DFT results

Cu6SnWSe4S4 [Imm2] (+2.4% biaxial strain in the (010) plane) was studied in r2SCAN, where its mean atomic volume equals 22 Å³/atom.

Within PBEsol, TiRuCN [R-3m] (remark: without LO-TO splitting) is found to have an ω_max(Γ) of 644 cm^-1.

Within PBEsol, BaEu4Mg [P4/mmm] (remark: without LO-TO splitting) is found to have an ω_max(Γ) of 185 cm^-1.

Within PBEsol, W2Al2SO7 [Imm2] is found to have a theoretical band gap of 0.0 eV.

Y3CuZn2 [P-3m1] was studied in HSE06, where its mean atomic volume equals 23 Å³/atom.

Within PBEsol, Mn5Ga [Cmmm] (remark: without LO-TO splitting) is found to have an ω_max(Γ) of 320 cm^-1.

YbPdCu4 [F-43m] was studied in r2SCAN+SOC, where its mean atomic volume equals 14 Å³/atom.

Within HSE06, CdHg2Zn2Se5 [R3m] (on the lattice of CdHg2Zn2S5) is found to have a theoretical direct band gap of 0.958 eV.

Cs5CuAs2 [R-3m] was studied in PBEsol, where its B0 equals 17 GPa.

Within r2SCAN, ordered Cd0.875Hg0.125Se [P3m1] is found to have a theoretical band gap of 0.6 eV.

InScGe2O7 [C2] was studied in r2SCAN, where its wavenumber of the lowest-lying optical phonon at the Brillouin zone centre (negative if imaginary) equals 60.95 cm^-1, its one-third of the trace of the high-frequency dielectric tensor equals 3.583 and its mean long-wavelength refractive index equals 1.893.

Within HSE06, cubic double perovskite Sr2AlTaO6 is found to have a mean atomic volume of 12 Å³/atom.

LaBiAl2O6 [R3] was studied in r2SCAN, where its mean atomic volume equals 11 Å³/atom.

Within PBEsol, Y2La4Pd3Pt3 [I4/mmm] is found to have a B0 of 93 GPa.

Within HSE06, GaMoO4F [P4/nmm] (under 12 GPa) is found to have a theoretical direct band gap of 4.832 eV.

Within LDA, ordered KAuSe0.5Te0.25S0.25 [Imm2] (remark: doubtful: it relaxed to a cell whose proportions differ from the given one's by over 8%) is found to have a formation energy per atom of -0.6 eV per atom.

Zr2AlO [P6_3/mmc] was studied in HSE06 (remark: doubtful: it includes the strain energy of another functional's geometry), where its formation energy per atom equals -1.5 eV per atom.

Within r2SCAN, WCo [Pmma] is found to have a mean atomic volume of 13 Å³/atom.

Within r2SCAN+rVV10, ScTlTe3 [Cmc21] is found to have a mean atomic volume of 33 Å³/atom.

BaCu2TiTe3Se [P1] was studied in PET-OMat-S (machine-learned potential) (remark: without LO-TO splitting), where its ω_max(Γ) equals 299 cm^-1.

LiCuHgSiS4 [I-4] was studied in PET-MAD-S 1.6 (machine-learned potential) (remark: without LO-TO splitting), where its ω_max(Γ) equals 501 cm^-1.

Within HISS, MgCd2Sn2Te5 [I-4m2] is found to have a mean atomic volume of 38 Å³/atom.

Sr2CdC3N6 [C2/m] was studied in LDA, where its average electron effective mass equals 0.72 mₑ.

Within r2SCAN, MgSc2Pd3 [P4/mmm] (uniaxial [110] strain of +3.6%) is found to have a wavenumber of the lowest-lying optical phonon at the Brillouin zone centre (negative if imaginary) of 73.50 cm^-1.